First-principles data

Calculations on MgTaRuRh (F-43m) with r2SCAN yield a reflectance (450 nm) of 51 %, a reflectance (550 nm) of 46 %, a reflectance (633 nm) of 52 % and a reflectance (650 nm) of 53 %.